According to PET-OMat-S (machine-learned potential), rhombohedral Pb2CdSnS4 (R-3m, no. 166) has an elastic stiffness c44 of 27.57 GPa, a Poisson's ratio (Hill) of 0.336, an isotropic aggregate VP of 3.603 km/s, a transverse acoustic velocity vT in polycrystalline form of 1.792 km/s and a Debye temperature from elastic wave velocities of 205.1 K.

According to PET-MAD-S 1.6 (machine-learned potential), rhombohedral ZnInF6 (R-3, no. 148) has an elastic stiffness c44 of 37.37 GPa, a Poisson's ratio (Hill) of 0.164, an isotropic aggregate VP of 3.567 km/s, a transverse acoustic velocity vT in polycrystalline form of 2.261 km/s and a Debye temperature from elastic wave velocities of 315.8 K.

At the PET-OMat-S (machine-learned potential) level, rhombohedral Ga7P3As2Sb2 (R3m, no. 160) shows an elastic stiffness c44 of 32.19 GPa, a Poisson's ratio (Hill) of 0.244, a Vickers hardness HV from an empirical formula of 5.415 GPa, an isotropic aggregate VP of 4.708 km/s, a transverse acoustic velocity vT in polycrystalline form of 2.739 km/s and a Debye temperature from elastic wave velocities of 312.9 K.

According to PET-OMat-S (machine-learned potential), rhombohedral ordered Ca2PCl0.5I0.5 (R-3m, no. 166) has an elastic stiffness c44 of 15.51 GPa, a Poisson's ratio (Hill) of 0.247, an isotropic aggregate VP of 4.588 km/s, a transverse acoustic velocity vT in polycrystalline form of 2.659 km/s and a Debye temperature from elastic wave velocities of 289.5 K.

At the BEEF-vdW level, cubic TiTa2Mo (Fm-3m, no. 225) shows an elastic stiffness c44 of 62.41 GPa, a Poisson's ratio (Hill) of 0.357, an isotropic aggregate VP of 4.665 km/s, a transverse acoustic velocity vT in polycrystalline form of 2.198 km/s and a Debye temperature from elastic wave velocities of 285.2 K.

According to MACE-MPA-0 (machine-learned potential), GaAu2Cu9 (P-3m1) has an elastic stiffness c44 of 34.79 GPa, a Poisson's ratio (Hill) of 0.356, an isotropic aggregate VP of 4.153 km/s, a transverse acoustic velocity vT in polycrystalline form of 1.964 km/s and a Debye temperature from elastic wave velocities of 277.7 K.

At the SevenNet-0 (machine-learned potential) level, rhombohedral Mg2LuNbO6 (R3, no. 146) shows an elastic stiffness c44 of 72.63 GPa, a Poisson's ratio (Hill) of 0.295, an isotropic aggregate VP of 6.440 km/s, a transverse acoustic velocity vT in polycrystalline form of 3.472 km/s and a Debye temperature from elastic wave velocities of 507.0 K.

According to MACE-MPA-0 (machine-learned potential), tetragonal ordered CdS0.4Te0.6 (I-4m2, no. 119) has an elastic stiffness c44 of 19.33 GPa, a Poisson's ratio (Hill) of 0.351, an isotropic aggregate VP of 3.335 km/s, a transverse acoustic velocity vT in polycrystalline form of 1.597 km/s and a Debye temperature from elastic wave velocities of 168.1 K.

According to PET-OMAD-S (machine-learned potential), HfCd (P4/nmm) has an elastic stiffness c44 of 61.98 GPa, a Poisson's ratio (Hill) of 0.275, an isotropic aggregate VP of 3.478 km/s, a transverse acoustic velocity vT in polycrystalline form of 1.939 km/s and a Debye temperature from elastic wave velocities of 234.2 K.

According to SevenNet-l3i5 (machine-learned potential), KClF6 (R-3) (remark: doubtful) has an elastic stiffness c44 of 10.65 GPa, a Poisson's ratio (Hill) of 0.301, an isotropic aggregate VP of 3.648 km/s, a transverse acoustic velocity vT in polycrystalline form of 1.946 km/s and a Debye temperature from elastic wave velocities of 262.9 K.

According to PET-OMAD-S (machine-learned potential), rhombohedral LiCaRuGa3 (R3m, no. 160) has an elastic stiffness c44 of 51.13 GPa, a Poisson's ratio (Hill) of 0.275, an isotropic aggregate VP of 4.944 km/s, a transverse acoustic velocity vT in polycrystalline form of 2.756 km/s and a Debye temperature from elastic wave velocities of 354.0 K.

At the HSE06 level, NiAlSb (F-43m) shows an elastic stiffness c44 of 51.63 GPa, a Poisson's ratio (Hill) of 0.322, an isotropic aggregate VP of 5.143 km/s, a transverse acoustic velocity vT in polycrystalline form of 2.637 km/s and a Debye temperature from elastic wave velocities of 341.3 K.